With BEEF-vdW on rescaled rev-vdW-DF2 geometries, we obtain for subsurface S_i in Rh(111) (1.8 S atoms/nm², lowest-energy site 2.15–4.3 Å below the surface) (remark: the same calculation in rev-vdW-DF2 missed its lab check on pure metals) an absorption energy E_abs (S from gaseous H2S minus H2, negative values exothermic) of 1.92 eV and a ΔE vs. S(ads) of 4.05 eV.

With r²SCAN+rVV10, we obtain for Sr-doped t-ZrO2 (P42/nmc, 6.25% cation substitution, 3.12% of O sites vacant for charge compensation, dopants filling successive cation planes normal to the polar-phase c axis) (variable-cell relaxation to zero stress, Zr30Sr2O62 supercell) (remark: not checked against measurements; the tetragonal cell is distorted, and is tetragonal only on average) a B_VRH of 200 GPa and a polycrystalline shear modulus in the Hill approximation of 79 GPa.

Calculations on gaseous MoMe(CO)3⁺ (singlet, cation of: tricarbonyl(methyl)molybdenum) with ωB97X-D3(BJ) yield a smallest molybdenum–carbon internuclear separation (central atom to ligand) of 1.951 Å, a maximum centre-to-ligand Mo–C distance of 2.023 Å, a smallest carbon–molybdenum–carbon angle of 77 degrees and a largest angle subtended at Mo by two C atoms of 124 degrees.

With DD-PBE0 on HSE06 geometries, we obtain for a vacancy–Mg defect pair (v(Si)–Mg(Si)) in 4H-SiC (P6_3mc) (4H polytype, charge +1, spin 3/2, on the quasi-cubic site of Si and the quasi-cubic site of Si, about C1 symmetry, nucleus: C with 3 Si at 1.84 to 1.86 Å, with the most spin, mean of 2 alike) (remark: a state with opposed spins is lower; the ground state is unsure) an isotropic ¹³C hyperfine coupling constant of 33.4 MHz, an axial component b of the carbon-13 hyperfine tensor (A∥ = a + 2b) of 20.6 MHz and a site spin magnetisation (Voronoi-cell integration) of 0.724 electrons.